Calculated properties

With DFT-PBEsol, we obtain for a CaScAuTe3(110) slab (#11) (10.9 Å thick film) an ionisation energy of 4.51 eV.